{"compound": "SnSi5C6", "space_group": "Cm", "system": "biaxial ε∥ = +1.2%, (001) plane", "method": "GFN1-xTB (tight binding)", "remark": "doubtful", "mean electron effective mass [m_e]": 0.48}
{"compound": "ZrSn3S8", "space_group": "R-3m", "system": "+1.5% biaxial strain in the (0001) plane", "method": "PBEsol", "mean electron effective mass [m_e]": 0.16}
{"compound": "Na2Zn2O3", "space_group": "P2_1/c", "system": "biaxial ε∥ = -1.2%, (100) plane", "method": "mBJ", "mean electron effective mass [m_e]": 0.43}
{"compound": "matlockite-type BaFI", "space_group": "P4/nmm", "system": "ε = +1.6% along [100], all other strain components zero", "method": "PBE+D3", "mean electron effective mass [m_e]": 0.47}
{"compound": "Sr2HfTiO6", "space_group": "P4/mmm", "system": "at 10 gigapascals", "method": "PBE", "mean electron effective mass [m_e]": 0.63}
{"compound": "KLaTi2O6", "space_group": "P4/mmm", "system": "+3% biaxial strain parallel to (100), zero out-of-plane strain", "method": "PBE", "remark": "doubtful", "mean electron effective mass [m_e]": 0.60}
{"compound": "Ge3Si3N8", "space_group": "P31c", "system": "+3% biaxial strain in the (0001) plane", "method": "PBEsol", "mean electron effective mass [m_e]": 0.34}
{"compound": "ordered RbCl0.6Br0.4", "space_group": "Immm", "system": "+1% biaxial strain parallel to (001), zero out-of-plane strain", "method": "PBEsol", "mean electron effective mass [m_e]": 0.40}
{"compound": "cristobalite-type boron phosphate", "system": "uniaxially strained by -1.5% along [110]", "method": "r2SCAN", "mean electron effective mass [m_e]": 0.55}
{"compound": "Ca3PbF8", "space_group": "P4/mmm", "system": "[110], [001] shear strain component = +1.8%", "method": "PBE", "mean electron effective mass [m_e]": 1.39}
{"compound": "Na2AlInSi4O12", "space_group": "C2", "system": "biaxial ε∥ = +2.4%, (001) plane", "method": "mBJ", "mean electron effective mass [m_e]": 0.55}
{"compound": "RbKBrI", "space_group": "P4/mmm", "system": "biaxial ε∥ = +2.4%, (001) plane", "method": "r2SCAN", "mean electron effective mass [m_e]": 0.38}
{"compound": "indium monoselenide (InSe)", "system": "nanosheet, biaxial in-plane strain ε = -1.5%", "method": "PW91", "mean electron effective mass [m_e]": 0.19}
{"compound": "Cd3ZnTe2Se2", "space_group": "Amm2", "system": "ε = -3.6% along [001], all other strain components zero", "method": "GLLB-SC", "mean electron effective mass [m_e]": 0.10}
{"compound": "SnZrSe4", "space_group": "I-4", "system": "biaxial ε∥ = +3%, (001) plane", "method": "PBE", "mean electron effective mass [m_e]": 0.69}
{"compound": "hexagonal gadolinium(III) oxide", "method": "PBEsol", "remark": "doubtful", "mean electron effective mass [m_e]": 3.13}